Within transition-state theory on optB88-vdW//r²SCAN+rVV10, (ethylcyclopentadienyl)(pyrrolyl)ruthenium adsorbed on a full inhibitor layer of aniline (bound by aniline → C6H6N* + ½ H2; 1.9 per nm²), less one molecule per cell, on bare Ru(0001) (1.57 nm² cell) (remark: not checked against measurements; with estimated vibrations) is found to have an activation energy for molecular desorption from the Arrhenius equation at 250 °C of 3.29 eV, a decadic logarithm of the molecular desorption rate constant in s⁻¹ at 150 °C of -21.1, a decadic logarithm of the molecular desorption rate constant in s⁻¹ at 250 °C of -13.6 and a decadic logarithm of the molecular desorption rate constant in s⁻¹ at 350 °C of -8.5.